We ran r2SCAN+rVV10 on a free-standing (001) film of 12 cation layers cut from polar orthorhombic (Pca21) HfO2 (polar axis c, with 2 H2O taken up on each face and 1 × (H⁺ taken off on the positive face and H⁺ added on the negative face) per 26 Å² cell) (remark: not checked against measurements) and found that its percent change in the distance between cation planes 1 and 2 with respect to the bulk (counting from the positively polarized surface) is -0.2 %, its percent change in the distance between cation planes 2 and 3 with respect to the bulk (counting from the positively polarized surface) is -0.5 %, its percent change in the distance between cation planes 3 and 4 with respect to the bulk (counting from the positively polarized surface) is -0.1 %, its percent change in the distance between cation planes 4 and 5 with respect to the bulk (counting from the positively polarized surface) is -0.1 %, its percent change in the distance between cation planes 5 and 6 with respect to the bulk (counting from the positively polarized surface) is -0.1 % and its percent change in the distance between cation planes 6 and 7 with respect to the bulk (counting from the positively polarized surface) is -0.1 %.